DFT results

PBEsol run on LaRu2BGe2 (space group P4/mmm) finished: lowest optical-branch frequency at the BZ center (negative for an imaginary mode) = 104.5 cm⁻¹, ab-plane electron-phonon resistivity at room temperature = 49.02 μΩ-cm, c-axis electron-phonon resistivity at room temperature = 23.17 μΩ-cm, electron-phonon coupling constant λ = 0.549, electron mean free path λ (300 K) = 4.784 nm
PBEsol run on ordered Hf0.75Zr0.25O2 (space group P2/m) finished: E_f = -3.49 eV per atom
PBEsol run on RaAlO6I (space group P312) finished: elastic constant C13 = 50.84 GPa, elastic constant C33 = 134.4 GPa, elastic constant C44 = 37.62 GPa, Poisson's ratio (Voigt–Reuss–Hill average) = 0.295, aggregate compressional wave velocity V_P = 5.170 km/s, aggregate shear-wave velocity V_S = 2.786 km/s
PBEsol run on Ag2Ga2GeO6 (space group C2/m), at p = 9 GPa finished: distance from Ga to its farthest first-shell neighbor = 1.982 Å, volume strain ε_V = -8.513 %